Simulation summary

Calculations on MnPd7 [Fm-3m] with DFT (LDA) (remark: not the ground state) yield a DOS within ~0.2 eV of E_F of 1.412 states/eV per atom and a highest spin moment of any atom of 3.823 μ_B. With hybrid DFT (HSE06), we obtain for Ca2MgNP [P4/mmm] a calculated bandgap energy of 0.33 eV. Calculations on HfSe3 [P21/m] (+0.75% shear strain between [100] and [010]) with rVV10 yield a lowest optical phonon frequency at Γ (imaginary shown as negative) of 42.97 cm-1. With DFT (PBEsol), we obtain for Ta4NiCo [I422] a D_calc of 15.39 g/cm³, an average nearest-neighbor distance of 2.543 Å, a lattice constant a of 6.110 Å, a unit-cell parameter c of 4.865 Å and an avg. NN distance at the Ni site (10 neighbors) of 2.565 Å. With DFT (PBEsol), we obtain for Al3CoRh2Ti3 [P-62m] a formation energy per atom of -0.69 eV/atom. Calculations on Ca4O13Sc6 [I-43m] with WC yield a calculated bandgap energy of 3.82 eV. With hybrid DFT (HSE06), we obtain for wurtzite cadmium telluride [P6_3mc] a lattice constant a of 4.637 Å, a unit-cell parameter c of 7.598 Å, a D_calc of 5.635 g/cm³ and an average nearest-neighbor distance of 2.841 Å. In experiments on it, a = 4.57, c = 7.47 Å (wurtzite, 298 K) and the density is 5.9 g/cm³ (wurtzite, 300 K). Calculations on Se4SnTeZn4 [R3m] with HISS yield a calculated direct band gap of 1.894 eV. With DFT (PBEsol), we obtain for CSiSn [Imm2] (on the lattice of GeSiC) a lowest optical phonon frequency at Γ (imaginary shown as negative) of 25.60 cm-1. Calculations on SnGeSi6 [Pmm2] with vdW-DF2 yield a calculated bandgap energy of 0.56 eV. Calculations on GeMo [P2_13] with PBEsol+DMFT yield a largest paramagnetic-state d-shell local moment at long times of 0.159 μ_B, a largest instantaneous d-shell moment m_inst of 1.765 μ_B and a quasiparticle mass renormalisation of 1.138. With PET-OMAD-S (machine-learned potential), we obtain for Ag2HgSnTe4 [I-42m] a C44 of 17.33 GPa, a polycrystalline Poisson's ratio ν (Hill average) of 0.367, a polycrystalline longitudinal sound velocity of 2.948 km/s, a shear sound speed (polycrystalline) of 1.349 km/s and a θ_D from elastic constants of 141.1 K. With EV93, we obtain for Ca3O9Sc4 [R-3] a m_h* (harmonic average over directions) of 1.227 m₀. With DFT (r2SCAN), we obtain for In3Zn [Pm-3m] a volume of 23.3 Å³ per atom. With hybrid DFT (HSE06), we obtain for GaOPSe2Te [P1] a lowest optical phonon frequency at Γ (imaginary shown as negative) of 40.56 cm-1. Calculations on ordered Sr0.5Ca0.5O [I4_1/amd] with rigid-ion Morse (force field) yield a G_H of 51.07 GPa, a Young's modulus (Voigt–Reuss–Hill average) of 129.6 GPa, a relative energy vs. the R-3m polymorph of 12.16 meV/atom, a polycrystalline Poisson's ratio ν (Hill average) of 0.268, a polycrystalline longitudinal sound velocity of 6.100 km/s and a shear sound speed (polycrystalline) of 3.433 km/s.